{"formula": "pristine Ag(111)", "case": "surface Ag atom (bonded to 9 Ag, and to Ti of the adsorbate; level with the adsorbate-free surface's top heavy atom; one of 2 alike) beside the adsorbed product of the step TiCl4 → TiCl3* + Cl*, 0.87 nm⁻² coverage", "xc": "PBEsol ΔSCF on r²SCAN+rVV10 geometries", "remark": "its lab check passed, but had no case like this; the product may have lower forms", "Ag 3d5/2 core-level binding energy (CLBE, Fermi-level reference, aligned to one measured peak) [eV]": 368.19, "Ag 3d5/2 core-level shift with respect to the substrate line [eV]": -0.12}